DFT results

compound; symmetry; method; crystal density [g cm⁻³]; energy relative to competing phases [meV atom⁻¹]; cohesive energy (E_coh) [eV per atom]
ordered CaTe0.75S0.25; P4/mmm; r2SCAN+rVV10; 4.00; 61; 4.44